We ran r2SCAN+rVV10 on the reaction O-[C3H9Si]* + InCp → O-In* + [C3H9Si]C5H5 (InCp = (cyclopentadienyl)indium) at a full inhibitor layer of (dimethylamino)trimethylsilane (bound by SiMe3(NMe2) + H* → SiC3H9* + C2H7N; 2.7 per nm²), less one molecule per cell, on amorphous Al2O3 surface with an OH density of 7.2 nm⁻² (supercell area of 1.11 nm²) (remark: one patch of a glass that a learned potential made; the slab has a lower form) and found that its Bader charge of the reacting O atom at the transition state is -1.53 e, its Bader charge of the reacting Si atom at the transition state is 2.91 e, its Bader charge of the reacting In atom at the transition state is 0.71 e and its Bader charge of the reacting C atom at the transition state is -0.54 e.

When the reaction Mo(CO)6 → MoC6O6* (in which its C bonds to the surface's O) on bare amorphous HfO2 (1.19 nm² cell, gas at 10 Pa) is calculated with transition-state theory on ωB97M-V//r2SCAN+rVV10 (remark: r2SCAN+rVV10 missed its lab check on sticking probabilities; one patch of a glass that a learned potential made; the product can fall back, so it assumes a further step that takes 1 s), the log10 of the net rate per site in s⁻¹, ignoring competing reactions (150 °C) is -1.2, the log10 of the net rate per site in s⁻¹, ignoring competing reactions (250 °C) is -3.7, the log10 of the net rate per site in s⁻¹, ignoring competing reactions (350 °C) is -5.5 and the log10 of the net rate per site in s⁻¹, ignoring competing reactions (450 °C) is -6.7.

When the reaction Ru(tmm)(CO)3 → C7H5O3Ru* + H* (by C-H scission, and then H2O leaves to the gas; Ru(tmm)(CO)3 = tricarbonyl(trimethylenemethane)ruthenium) at a full inhibitor layer of (dimethylamino)trimethylsilane (bound by SiMe3(NMe2) + H* → SiC3H9* + C2H7N; 2.8 per nm²) on wurtzite CoO(0001) with 5.7 bridging OH per nm² (a model of cobalt's native oxide) (1.40 nm² cell, gas at 10 Pa) is calculated with transition-state theory on HSE06-D3(BJ)//r2SCAN+rVV10 (remark: not checked against measurements; an unconfirmed saddle; with estimated vibrations), the Arrhenius activation energy of the reaction from the adsorbed state (250 °C) is 2.97 eV, the log10 of the rate constant of the reaction from the adsorbed state in s⁻¹ (250 °C) is -15.7, the log10 of the reverse rate constant in s⁻¹ (250 °C) is 10.6 and the log10 of the reaction probability per collision (250 °C) is -34.9.

We ran optB88-vdW//r2SCAN+rVV10 on the reaction CoCp2 → C10H9Co* + H* (by C-H scission; CoCp2 = bis(cyclopentadienyl)cobalt) at a full inhibitor layer of acetic acid (bound by AcOH → C2H3O2* + ½ H2; 7.6 per nm²) on pristine Ru(0001) (supercell area of 1.57 nm²) (remark: not checked against measurements; from a constrained structure, not a true saddle; the inhibitors move aside, over an unknown barrier) and found that its transition-state energy (relative to the separated reactants) is 5.18 eV, its activation barrier (from the adsorbed state) is 5.63 eV and its shift of the transition-state energy by the inhibitor (inhibited less uninhibited surface, each at its best site) is 6.47 eV.

When the reaction Mo(CO)6 → Mo(CO)5* + CO* at a full inhibitor layer of iodoethane (bound by EtI → C2H5* + I*; 2.6 per nm²), less one molecule per cell, on bare Mo(110) (1.54 nm² cell) is calculated with optB88-vdW//r2SCAN+rVV10 (remark: not checked against measurements; other bonds change too; the inhibitors move aside, over an unknown barrier), the reaction energy (from the separated reactants to the adsorbed products) is -3.27 eV.

When the reaction MoH(MeCp)(CO)(NO)* + H2 → MoH2(CO)(NO)* + MeCpH on Si(100)-(2×1), with one H on each dimer atom, carrying the product of Mo(MeCp)(CO)2(NO) → Mo(MeCp)(CO)(NO)* + CO (supercell area of 1.18 nm²) is calculated with HSE06-D3(BJ)//r2SCAN+rVV10 (remark: not checked against measurements; a lower path may exist), the activation barrier (from the adsorbed state) is 1.59 eV and the transition-state energy (relative to the separated reactants) is 1.51 eV.

When the reaction Ru(PhEt)(Et-chd) → Ru(PhEt)* + Et-chd* (Ru(PhEt)(Et-chd) = (1-ethyl-1,4-cyclohexadiene)(ethylbenzene)ruthenium) at a full inhibitor layer of 3-hexyne (bound by hexyne → C6H9* + ½ H2; 2.7 per nm²) on pristine Cu(111) (supercell area 1.48 nm², p_gas = 10 Pa) is calculated with transition-state theory on optB88-vdW//r2SCAN+rVV10 (remark: not checked against measurements; a surface atom is drawn up, over an unknown barrier; from a constrained structure, not a true saddle; with estimated vibrations), the Arrhenius activation energy of the reaction from the adsorbed state (250 °C) is 3.39 eV, the log10 of the rate constant of the reaction from the adsorbed state in s⁻¹ (250 °C) is -16.8 and the log10 of the reaction probability per collision (250 °C) is -28.5.

When the reaction [C6H6N]* + MoCl5 → Cl* + [C6H6N]MoCl4 at a full inhibitor layer of aniline (bound by aniline + OH* → C6H6N* + H2O; 4.9 per nm²), less one molecule per cell, on hydroxylated wurtzite ZnO(0001), with 5.6 bridging OH per nm² (1.44 nm² cell, gas at 10 Pa) is calculated with transition-state theory on optB88-vdW//r2SCAN+rVV10 (remark: not checked against measurements; from a constrained structure, not a true saddle; in the adsorbed product the ligand only bridges to the surface; its electronic state is in doubt; other bonds change too; the polar slab has an unscreened field; the reference layer relaxed to a lower form; with estimated vibrations), the log10 of the reverse rate constant in s⁻¹ (400 °C) is -5.4.